Formula & Symmetry & Case & Theory & Result \\
\hline
RbKMnF6 & No. 216 & neutral vacant rubidium site, supercell size: 36 atoms & r2SCAN+rVV10 & net magnetic moment of the simulation cell (spin only) 11 Bohr magnetons; maximum atom-resolved spin moment 2.393 Bohr magnetons \\
La2SeF2Cl2 & R-3m & sheet, 2 layers & DFT-LDA & electron band mass 0.74 m₀ \\
Ti2VMo5 & I4/mmm & Nb substituting for V, 1 in 4 & vdW-DF2 & density of states N(E) averaged over approximately E_F ± 0.4 eV 1.013 states/eV per atom \\
wurtz-stannite Ag2HgGeS4 & - & - & HSE12s & median optical transition energy 6.256 eV \\